Q: What does DD-PBE0 give for interstitial H in amorphous In-Ga-Sn-Zn oxide (In:Ga:Sn:Zn = 2:1:1:2) (145-atom sample no. 1) (remark: a learned potential made the glass; the activation energy is too high, to judge by measurements on In-Ga-Zn oxides)?
A: The percolation barrier for migration, referenced to the deepest site, charge +1 is 1.52 eV.

Q: What does HSE06 (relaxed in HSE06) give for interstitial H in non-crystalline In-Si oxide of metal ratio In:Si = 14:1 (152-atom sample no. 6) (remark: a learned potential made the glass; the activation energy is too high, to judge by measurements on In-Ga-Zn oxides)?
A: The percolation barrier for migration, referenced to the deepest site, charge +1 is 1.46 eV.

Q: What does HISS give for H_i defect in amorphous In-Sn-Zn oxide, cation ratio In:Sn:Zn = 3:1:2 (145-atom sample no. 2) (remark: a learned potential made the glass; the activation energy is too high, to judge by measurements on In-Ga-Zn oxides)?
A: The percolation barrier for migration, referenced to the deepest site, charge +1 is 1.14 eV.

Task: estimate the HSE06 result for H_i defect in amorphous In-Sn-Zn oxide, cation ratio In:Sn:Zn = 1:1:1 (150-atom sample no. 1) (remark: a learned potential made the glass; the activation energy is too high, to judge by measurements on In-Ga-Zn oxides).
Answer: percolation barrier for migration, referenced to the deepest site, charge +1 1.64 eV